We ran DD-PBE0 on HSE06 geometries on Mn on Ga's site next to Zn on Ga's site in wurtzite GaN (space group P63mc) (charge 0, spin 3/2, about Cs symmetry, nucleus: Ga with 4 N at 1.91 to 2.00 Å, 3.2 Å from the atom with the most spin, mean of 2 alike) (remark: the isotropic part lacks core polarization) and found that its isotropic ⁶⁹Ga hyperfine coupling a is 25.1 MHz and its axial ⁶⁹Ga hyperfine coupling b (A∥ = a + 2b) is 1.59 MHz.
When a nearest-neighbor Al_Ga–Ca_Ga pair in β-Ga₂O₃ (charge 0, spin 1/2, on the Ga site with 6 O at a mean 2.00 Å and the Ga site with 6 O at a mean 2.00 Å, about C1 symmetry, nucleus: Ga with 4 O at 1.83 to 1.87 Å, 4.19 Å from the atom with the most spin) is calculated with DD-PBE0 on HSE06 geometries (remark: the isotropic part lacks core polarization), the isotropic ⁶⁹Ga hyperfine coupling a is -6.60 MHz and the axial ⁶⁹Ga hyperfine coupling b (A∥ = a + 2b) is 1.69 MHz.